First-principles data

HfPt5Al [P4/mmm], Ni substituting for Pt (11-fold site), 1 in 20 by DFT-HSE06 => N(E) within ~0.4 eV of EF 0.244 states/eV per atom